First-principles data

rhombohedral CrRbS2 (R3m) was studied in PBEsol0, where its lowest optical phonon at the zone centre (negative if imaginary) equals 89.43 cm⁻¹.

PtCuAl6 (P4/mmm) was studied in HSE06 hybrid DFT, where its density of states within about 0.2 eV of the Fermi level equals 0.327 states/eV per atom.